Simulation summary

With DFT-r2SCAN, we obtain for Ta2B (I4/mcm) (+4.5% biaxial strain in the (001) plane, other dimensions held) a mean NN distance of 2.521 Å, a min. B–1NN distance of 2.436 Å and a distance from boron to the furthest atom in its first coordination sphere of 2.563 Å.
Calculations on MgSn3C4N8 (R-3m) (using the MgZn3C4N8 cell parameters) with DFT-r2SCAN yield a mean NN distance of 1.445 Å and an average nearest-neighbor distance at the 6-coordinate Sn site of 2.259 Å.
Calculations on ZrCo4Cu (F-43m) (spins tetrahedral) with DFT-PBEsol yield a mean NN distance of 2.474 Å.
Calculations on MnFe3 (Pmma) (uniaxial ε_[100] = +4.5%, ε⊥ = 0) with DFT-PBEsol yield a mean NN distance of 2.405 Å, a min. Mn–1NN distance of 2.389 Å and a distance from manganese to the furthest atom in its first coordination sphere of 2.847 Å.
With DFT-r2SCAN, we obtain for Nb3Ti2Mo2 (R-3m) (using the Nb3W2Mo2 cell parameters) a mean NN distance of 2.673 Å and an average nearest-neighbor distance at the 14-coordinate Ti site of 2.966 Å.
Calculations on 4H(a)-TaSe2 (+3.6% shear deformation between [1-100] and [0001]) with r2SCAN+D3(BJ) yield a mean NN distance of 2.592 Å, a min. Se–1NN distance of 2.590 Å and a distance from selenium to the furthest atom in its first coordination sphere of 2.596 Å.
Calculations on ScP (Fm-3m) (on the lattice of GaP) with DFT-r2SCAN yield a mean NN distance of 2.557 Å and an average nearest-neighbor distance at the 6-coordinate Sc site of 2.557 Å.
With DFT-PBEsol, we obtain for Ni3Au (I4/mmm) (using the Ni3Cu cell parameters) a mean NN distance of 2.462 Å and an average nearest-neighbor distance at the 12-coordinate Au site of 2.464 Å.